Simulation summary

| Formula | Symmetry | System | Method | Remark | Result |
|---|---|---|---|---|---|
| NASICON-type Ti4CaP6O24 | - | +2.25% [0001] uniaxial strain | PW91 | doubtful | hole conductivity effective mass (directional harmonic mean) 5.545 m_e |
| CdCsClI2 | No. 47 | biaxially strained by -1% in the (010) plane | LDA | - | hole conductivity effective mass (directional harmonic mean) 0.569 m_e |
| Zn2Cd4Se3Te3 | No. 8 | -1.2% [010] uniaxial strain | PBE | - | hole conductivity effective mass (directional harmonic mean) 0.148 m_e; strain energy E_s 0.721 meV/atom; uniaxial stress σ (positive in tension) -0.545 GPa |
| Ti3GeO8 | No. 6 | +2% strain along [010], no Poisson relaxation | PBEsol | - | hole conductivity effective mass (directional harmonic mean) 2.462 m_e; strain energy E_s 3.096 meV/atom; uniaxial stress σ (positive in tension) 3.528 GPa |